K2Ag2TiTe4 (P42/mcm) | PET-OMat-S+D3(BJ) (machine-learned potential) | Voigt–Reuss–Hill shear modulus: 9.73 GPa | Hill-averaged Young's modulus: 25.84 GPa | elastic stiffness constant C11: 45.29 GPa | elastic stiffness constant C12: 15.10 GPa | elastic stiffness constant C13: 16.17 GPa | elastic stiffness constant C33: 39.05 GPa
BaSO3 (Pnma) | SevenNet-l3i5 (machine-learned potential) | Voigt–Reuss–Hill shear modulus: 17.95 GPa | Hill-averaged Young's modulus: 47.03 GPa | highest Gamma-point phonon wavenumber of the calculated cell: 936.2 1/cm | Poisson's ratio ν_H in the Hill approximation: 0.310 | polycrystalline P-wave velocity: 3.934 km/s | transverse sound velocity v_t of the polycrystalline aggregate: 2.064 km/s
WMoS3O (Amm2) | PET-MAD-S 1.6 (machine-learned potential) | Voigt–Reuss–Hill shear modulus: 78.51 GPa | Hill-averaged Young's modulus: 205.4 GPa | highest Gamma-point phonon wavenumber of the calculated cell: 547.9 1/cm | Poisson's ratio ν_H in the Hill approximation: 0.308 | polycrystalline P-wave velocity: 6.506 km/s | transverse sound velocity v_t of the polycrystalline aggregate: 3.425 km/s
HfNbW2C3 (R3m) | PET-OMat-S (machine-learned potential) | Voigt–Reuss–Hill shear modulus: 93.22 GPa | Hill-averaged Young's modulus: 250.2 GPa | elastic stiffness constant C11: 462.5 GPa | elastic stiffness constant C12: 161.9 GPa | elastic stiffness constant C13: 162.6 GPa | elastic stiffness constant C33: 473.1 GPa
CdZnSn2O6 (R3) | DFT-PBE | Voigt–Reuss–Hill shear modulus: 37.53 GPa | Hill-averaged Young's modulus: 102.6 GPa | elastic stiffness constant C11: 247.9 GPa | elastic stiffness constant C12: 123.0 GPa | elastic stiffness constant C13: 74.43 GPa | elastic stiffness constant C33: 162.6 GPa
Sc4In4AlGaN10 (Pm) | PET-OMat-S (machine-learned potential) | Voigt–Reuss–Hill shear modulus: 95.00 GPa | Hill-averaged Young's modulus: 242.1 GPa | highest Gamma-point phonon wavenumber of the calculated cell: 624.6 1/cm | mixing enthalpy with respect to R3m Sc2In2AlN5 and R3m Sc2In2GaN5: 0.227 meV/atom
In4GaAlN6 (P3m1) | GFN1-xTB (tight binding) | Voigt–Reuss–Hill shear modulus: 32.19 GPa | Hill-averaged Young's modulus: 85.39 GPa | elastic stiffness constant C11: 126.4 GPa | elastic stiffness constant C12: 59.10 GPa | elastic stiffness constant C13: 55.18 GPa | elastic stiffness constant C33: 147.0 GPa
CdZnSSe (P3m1) | PET-OMAD-S (machine-learned potential) | Voigt–Reuss–Hill shear modulus: 21.34 GPa | Hill-averaged Young's modulus: 57.15 GPa | elastic stiffness constant C11: 84.24 GPa | elastic stiffness constant C12: 45.18 GPa | elastic stiffness constant C13: 41.15 GPa | elastic stiffness constant C33: 113.4 GPa
CsLiCl2 (P4/nmm) | DFT (r2SCAN) | Voigt–Reuss–Hill shear modulus: 8.23 GPa | Hill-averaged Young's modulus: 21.78 GPa | elastic stiffness constant C11: 34.05 GPa | elastic stiffness constant C12: 27.84 GPa | elastic stiffness constant C13: 5.90 GPa | elastic stiffness constant C33: 39.89 GPa
PdCdHgAl (Pm) | MACE-MPA-0 (machine-learned potential) | Voigt–Reuss–Hill shear modulus: 16.14 GPa | Hill-averaged Young's modulus: 43.96 GPa | highest Gamma-point phonon wavenumber of the calculated cell: 276.9 1/cm | mixing enthalpy with respect to Pm PdCd2Al and Pm PdHg2Al: -3.543 meV/atom | Poisson's ratio ν_H in the Hill approximation: 0.362 | polycrystalline P-wave velocity: 2.814 km/s
K2AgBi (Cmcm) | MACE-MPA-0 (machine-learned potential) | Voigt–Reuss–Hill shear modulus: 9.06 GPa | Hill-averaged Young's modulus: 23.40 GPa | Poisson's ratio ν_H in the Hill approximation: 0.291 | polycrystalline P-wave velocity: 2.622 km/s | transverse sound velocity v_t of the polycrystalline aggregate: 1.423 km/s | Debye temperature derived from elastic moduli: 142.3 K
Fe5Ni3B4 (Pm) | SevenNet-l3i5 (machine-learned potential) | Voigt–Reuss–Hill shear modulus: 92.84 GPa | Hill-averaged Young's modulus: 241.6 GPa | highest Gamma-point phonon wavenumber of the calculated cell: 544.8 1/cm | mixing enthalpy with respect to I4/mcm Ni2B and I4/mcm Fe2B: 66.28 meV/atom
Mg2GeSnN4 (Pc) | PET-OMAD-S (machine-learned potential) | Voigt–Reuss–Hill shear modulus: 69.21 GPa | Hill-averaged Young's modulus: 177.7 GPa | highest Gamma-point phonon wavenumber of the calculated cell: 707.4 1/cm
SnPbTe2 (P4/mmm) | r²SCAN+rVV10 | Voigt–Reuss–Hill shear modulus: 29.21 GPa | Hill-averaged Young's modulus: 72.26 GPa | mixing enthalpy with respect to Fm-3m SnTe and Fm-3m PbTe: 7.316 meV/atom | Poisson's ratio ν_H in the Hill approximation: 0.237 | polycrystalline P-wave velocity: 3.404 km/s | transverse sound velocity v_t of the polycrystalline aggregate: 1.998 km/s
ordered HgTe0.5S0.5 (P-4m2) | DFT-PBEsol | Voigt–Reuss–Hill shear modulus: 11.73 GPa | Hill-averaged Young's modulus: 32.61 GPa | mixing enthalpy with respect to F-43m HgTe and F-43m HgS: 31.09 meV/atom | Poisson's ratio ν_H in the Hill approximation: 0.390 | polycrystalline P-wave velocity: 2.885 km/s | transverse sound velocity v_t of the polycrystalline aggregate: 1.227 km/s
Ge4SnSiN8 (P1) | SevenNet-0 (machine-learned potential) | Voigt–Reuss–Hill shear modulus: 78.98 GPa | Hill-averaged Young's modulus: 205.4 GPa | highest Gamma-point phonon wavenumber of the calculated cell: 855.8 1/cm | mixing enthalpy with respect to Cc Ge2SiN4 and Cc Ge2SnN4: 8.269 meV/atom